Calculated properties

We ran binary-encounter-Bethe (BEB) theory on G0W0 levels//ωB97X-D3(BJ) on gaseous GaF2(NH2) (name: amidodifluorogallium) (remark: this method missed its lab check) and found that its peak total electron-impact ionization cross section is 7.66 Å².

When electron ionization of gaseous Cr(CO)<sub>4</sub>(OH<sub>2</sub>) with neutral loss of Cr(CO)<sub>3</sub>(OH<sub>2</sub>) to leave CO⁺ and 2 free electrons is calculated with ωB97M-V//ωB97X-D3(BJ) (remark: not checked against measurements), the thermochemical threshold energy at 0 K is 15.61 eV.

When InAs (F-43m) (in uniaxial strain normal to (111), lateral lattice held) is calculated with r2SCAN meta-GGA, the stiffness of the softest long-wavelength acoustic wave (at 15% tensile strain) is 7.4 GPa.

When a C atom (in C11H13Hf; bonded to 3 H and Hf) of reacted HfCp2Me2 (split into C11H13FHf (with F from the slab, with no bond to the surface) and CH3 (on Si)) on β-Si3N4(0001) with 6.0 F and 6.0 NH per nm² (coverage 0.67 per nm²) is calculated with r2SCAN ΔSCF on r2SCAN+rVV10 geometries (remark: not checked against measurements; other products may be lower), the core-level C 1s binding-energy shift (relative to C bonded to 3 H and Hf in gaseous HfCp2Me2) is -0.04 eV, the initial-state part of the C 1s shift (relative to C bonded to 3 H and Hf in gaseous HfCp2Me2) is 0.72 eV and the final-state (screening) part of the C 1s shift (relative to C bonded to 3 H and Hf in gaseous HfCp2Me2) is -0.76 eV.

We ran DFT-LDA on a (001) superlattice composed of the perovskites BaTiO<sub>3</sub> and CaTiO<sub>3</sub> (1:1 cation layers per repeat, no external stress) (remark: not checked against measurements) and found that its energy relative to 0.5 perovskite BaTiO3 + 0.5 perovskite CaTiO3 is 183.1 meV per formula unit.

When calcium diffusion by exchange with a vacancy in VN (P-6m2, no. 187) (substitutional on the V site, paired with a V vacancy, chemical potentials limited by the elemental phases or spontaneous vacancy formation, competing compounds neglected) is calculated with RPBE on r2SCAN geometries (remark: the same calculation in r2SCAN missed its lab check; a structure wasn't relaxed in its final electronic state; diffusion in real samples may be far faster), the activation energy of diffusion with equilibrium vacancies (V-rich) is 5.70 eV and the activation energy of diffusion with equilibrium vacancies (N-rich) is 3.75 eV.

We ran HSE06 hybrid DFT on Mn on Ga's site next to a vacancy of N in wurtzite GaN (P63mc) (charge -1, spin 2, about C1 symmetry, nucleus: Ga with 3 N at 1.96 to 2.00 Å, 2.82 Å from the atom with the most spin) (remark: may be spin-contaminated; the isotropic part lacks core polarization) and found that its isotropic ⁶⁹Ga hyperfine coupling a is -93.7 MHz and its axial ⁶⁹Ga hyperfine coupling b (A∥ = a + 2b) is -3.37 MHz.

We ran RPBE on rescaled r2SCAN geometries on a free-standing [110] nanowire (d = 0.79 nm) of HfAl<sub>3</sub> (I4/mmm, no. 139) (Al3Ti-type (D022), 16 atoms per axial period, composition Al<sub>12</sub>Hf<sub>4</sub>, 300 K, transport along the wire) (remark: not checked against measurements; very sensitive to the Fermi level; run without spin, though it may be magnetic) and found that its ballistic conductance is 1.90 G₀, its ballistic conductance per cross-sectional area is 0.292 ×10¹⁵ S/m², its ratio to the bulk's ballistic conductance per area is 0.643 and its ratio to the bulk's conductivity (at the same constant relaxation time) is 0.284.

When the point defect Fe<sub>i</sub> in zircon-type HfSiO<sub>4</sub> (optimal growth conditions for doping, Fe at 0 eV on a chemical-potential scale where the pure element is 0) is calculated with r2SCAN with HSE06 band edges (remark: a lower state may be missing; an unsure finite-size correction; not checked against measurements), the formation energy with Fermi level at valence band top (charge +4) is -5.28 eV and the formation energy with Fermi level at valence band top (charge +3) is -4.98 eV.

When an O atom (bonded to 1 Ga and 2 Zn; to 1 Ga and 3 Zn without the defect; 3.02 Å from the defect) at an O vacancy holding one H (charge +1; as H on metal; the missing O was bonded to 4 Zn; nearest metals Zn at 2.0 Å, Zn at 2.0 Å, Zn at 2.9 Å, Zn at 2.9 Å and Zn at 3.3 Å) in a-In–Ga–Zn–O with cation ratio In:Ga:Zn = 1:3:6 is calculated with LAK on r2SCAN geometries (remark: such values missed their lab check; a learned potential made the glass), the quadrupole coupling C_Q of ¹⁷O is 3.16 MHz.

We ran harmonic transition-state theory on r2SCAN+rVV10//rev-vdW-DF2 on bond scission SiH<sub>3</sub>CH<sub>3</sub>* → SiH<sub>2</sub>CH<sub>3</sub>* + H* on Ni/Si-terminated NiSi(111) bearing 1.9 coadsorbed dimethylaminopropoxide (dmap) per nm² (1.54 nm² cell, dmap: 1-dimethylamino-2-propoxide) (remark: the same calculation in rev-vdW-DF2 missed its lab check on clean surfaces' barriers; an adsorbed state may be short-lived; the layer has a lower arrangement that the search missed; the saddle has no imaginary mode on a rigid slab; the barrier may be too low, as DFT didn't follow the whole path) and found that its log10 of the forward rate constant in s⁻¹ (200 °C) is 12.8, its log10 of the forward rate constant in s⁻¹ (300 °C) is 12.5 and its log10 of the forward rate constant in s⁻¹ (400 °C) is 12.2.

When the reaction H2* → 2 H* on Al/Sc-terminated Al3Sc(111) precovered with 16.4 Al per nm² (1.16 nm² cell) is calculated with harmonic transition-state theory on r2SCAN+rVV10//rev-vdW-DF2 (remark: the same calculation in rev-vdW-DF2 missed its lab check on clean surfaces' barriers), the log10 of the forward rate constant in s⁻¹ (200 °C) is 2.8, the log10 of the forward rate constant in s⁻¹ (300 °C) is 3.9, the log10 of the forward rate constant in s⁻¹ (400 °C) is 4.8 and the log10 of the reaction probability per collision from the gas (300 °C) is -7.4.

When the gas-phase protolysis Ti(NH2)2CpCl + NH3 → Ti(NH2)3Cp + HCl is calculated with ωB97M-V//ωB97X-D3(BJ) (remark: this method missed its lab check on transition metals' reaction enthalpies), the reaction enthalpy at 298 K is 97.3 kJ/mol, the Gibbs energy of reaction at 100 °C and 1 bar is 97.8 kJ/mol, the Gibbs energy of reaction at 200 °C and 1 bar is 97.3 kJ/mol, the Gibbs energy of reaction at 300 °C and 1 bar is 96.5 kJ/mol and the Gibbs energy of reaction at 400 °C and 1 bar is 95.5 kJ/mol.

When Mg<sub>Si</sub>-V<sub>Si</sub> in 4H-SiC (P6<sub>3</sub>mc, no. 186) (Si(k) and Si(k) sites, total magnetization 1 μ_B (q = +1) and 0 μ_B (q = 0)) is calculated with HSE06 hybrid DFT (remark: the spin is unsure; may be a broken-symmetry spin state; the same atoms are lower as another defect), the mass-weighted displacement ΔQ between the charge states (+1/0) is 0.92 amu^½ Å and the largest displacement of an atom between the charge states (+1/0) is 0.12 Å.

In the lab, Pt (Fm-3m) shows a mean surface energy of 2.28 J/m² (at the melting point). When the (301) surface of Pt (Fm-3m) (unreconstructed, vicinal to (100)) is calculated with DFT (PBEsol) (remark: not checked against measurements), the surface energy is 2.3 J/m².

We ran HSE06 ΔSCF on r2SCAN+rVV10 geometries on a surface Hf atom (bonded to 4 O and 2 F, and to N of the adsorbate; 0.9 Å below the adsorbate-free surface's top heavy atom) beside intact adsorbed SiMe3(NMe2) on fluorinated monoclinic HfO2(001), with 7.6 bridging F per nm² (coverage 0.95 per nm²) (remark: its lab check passed, but had no case like this; one of several forms of this termination; the surface is metastable, as it has a lower form; its calibration, in a metal, may not carry over; less sure for a transition metal in a compound) and found that its core-level Hf 4f7/2 binding energy (from the vacuum level of the adsorbate-free surface, calibrated to one measured line) is 22.70 eV.

We ran r2SCAN meta-GGA on an As dangling bond (backed by two Ga and one As) with O in place of the As near the interface of Al2O3 on As-terminated GaAs(001) (1.2 Å into the GaAs from interface 2, the lower As-terminated (001) face of GaAs against Al2O3) (remark: one site in one model; shallow levels aren't counted; the defect moves or rebonds away from this site) and found that its stable charge with the Fermi level at the VBM of GaAs is 1 e and its stable charge with the Fermi level at the CBM of GaAs is -2 e.

When the gas-phase dissociative electron attachment e⁻ + AlCl2(iPr-amd) → AlCl2 + iPr-amd⁻ (iPr-amd: N,N'-diisopropylacetamidinato) is calculated with r2SCAN-D4//ωB97X-D3(BJ) (remark: not checked against measurements), the thermochemical threshold energy at 0 K is 3.40 eV.

We ran r2SCAN+rVV10 on one scandium atom on an unsupported 1H-phase MoTe<sub>2</sub> monolayer with one tellurium vacancy on the upper side (landing site when arriving from above) (remark: this method missed its lab check) and found that its height above the sheet's mid-plane is 1.99 Å.

We ran HISS on an O vacancy near the interfaces of HfO<sub>2</sub> over SiO<sub>2</sub> on Si(001) (1.7 Å into the a-SiO<sub>2</sub> layer from interface 3, its second interface with HfO<sub>2</sub>, bonded to 2 Si) (remark: one site in one model; not converged with the cell's size; the same calculation in HSE06 missed its lab check) and found that its transition level above valence band of Si (+2/0) is 0.18 eV.

When a Ga atom (bonded to 4 O; 2.83 Å from the defect) at an O vacancy (charge +2; the missing O was bonded to 2 In and 1 Ga; nearest metals In at 1.7 Å, Ga at 2.1 Å, In at 2.5 Å, Ga at 2.8 Å and Zn at 3.0 Å) in a-In–Ga–Zn–O with cation ratio In:Ga:Zn = 2:3:1 is calculated with LAK on r2SCAN geometries (remark: such values missed their lab check; a learned potential made the glass; includes a lasting rearrangement of the glass), the quadrupole coupling C_Q of ⁷¹Ga is 5.9 MHz.

When a V_N+O defect near the interface of a pseudomorphic Al<sub>0.25</sub>Ga<sub>0.75</sub>N film on GaN(0001) (1.0 Å into the Al0.25Ga0.75N from interface 1, the Ga face, (0001), of GaN against Al0.25Ga0.75N) is calculated with HISS (remark: one site in one model; not checked against measurements), the passivation reaction energy (negative if exothermic) exchanging atoms with O2 molecules (Fermi level at mid-gap of GaN) is -5.61 eV and the passivation reaction energy (negative if exothermic) from H2O, releasing H2 (Fermi level at mid-gap of GaN) is -2.85 eV.

When Zn/Hf co-substituted AlN in the layered hexagonal phase, kept flat, with cation-site fractions of 8.33% and 8.33%, respectively (lattice-matched in plane to wurtzite (0001), biaxially strained by +2%, one SQS supercell (Al<sub>40</sub>Zn<sub>4</sub>Hf<sub>4</sub>N<sub>48</sub>)) is calculated with r2SCAN+rVV10, the effective coordination number of Al is 3.8, the mean bond length of Al is 1.879 Å, the effective coordination number of Zn is 3.9, the mean bond length of Zn is 1.998 Å, the effective coordination number of Hf is 4.5 and the mean bond length of Hf is 2.035 Å.

When the IrO<sub>2</sub>/o-Hf<sub>0.5</sub>Zr<sub>0.5</sub>O<sub>2</sub>/IrO<sub>2</sub> stack in short circuit ((001)-oriented Pca2_1 film, O-terminated (100) electrodes) (8 cation planes thick, ordered alloy, rutile IrO2 strained to fit the film, abrupt single-domain model, polarization counted from cubic fluorite, with 1/2 O removed and 1/2 F added for each outermost cation at its top interface, polarized away from the top interface) is calculated with spin-polarized r2SCAN+rVV10 on geometries relaxed without spin (remark: the same calculation in HSE06 missed its lab check), the electron barrier (interface that the polarization points away from) is 2.83 eV, the electron barrier (interface that the polarization points toward) is 1.57 eV, the hole barrier (interface that the polarization points away from) is 1.75 eV and the hole barrier (interface that the polarization points toward) is 3.01 eV.